First-principles data

the gas-phase ligand exchange AlH(CH3)2 + SiH2I2 → AlH(CH3)I + SiH2ICH3
functional: CCSD(T)//ωB97X-D3(BJ)
remark: not checked against measurements; its basis overbinds saddles with such heavy atoms, so the barrier is probably too low
H(TS) − H(separated reactants) at 298 K on the singlet (S = 0) surface: 76.2 kJ mol⁻¹

gaseous SnCl3(NH2), name: amidotrichlorotin
functional: binary-encounter-Bethe (BEB) theory on Hartree-Fock orbitals with an ωB97M-V threshold
remark: not checked against measurements
total ionisation cross section σ$_{ion}$ for 12 eV electrons: 0.129 Å²
total ionisation cross section σ$_{ion}$ for 15 eV electrons: 1.41 Å²
total ionisation cross section σ$_{ion}$ for 20 eV electrons: 4.95 Å²
total ionisation cross section σ$_{ion}$ for 30 eV electrons: 9.77 Å²
total ionisation cross section σ$_{ion}$ for 50 eV electrons: 13.7 Å²
total ionisation cross section σ$_{ion}$ for 70 eV electrons: 14.4 Å²